Computed values

| Formula | Space group | System | Method | Remark | S 2p core-electron binding energy shift (ΔCEBE) relative to the pristine lattice [eV] |
|---|---|---|---|---|---|
| molybdenite (molybdenum disulfide) | P6<sub>3</sub>/mmc | nearest-neighbor V<sub>S</sub>–W<sub>Mo</sub> pair, 2H polytype, at the measured lattice, charge 0, atom: S with 1 W at 2.38 Å and 2 Mo at 2.41 to 2.42 Å, 2.4 Å from the defect | HSE06 ΔSCF on r2SCAN geometries | such values missed their lab check, which had only other elements | 0.12 |